Calculated properties

crystal; space group; theory; remark; formation enthalpy [eV/atom]
GaPt2Mg; Fm-3m; LDA; -; -0.72
InFeO4; I41md; HSE; doubtful: this method may have relaxed the cell to another structure than the given one; -1.04
Ta4N5; I4/m; SevenNet-l3i5 (machine-learned potential); -; -1.14
Pb2CdSnS4; R-3m; LDA; -; -0.57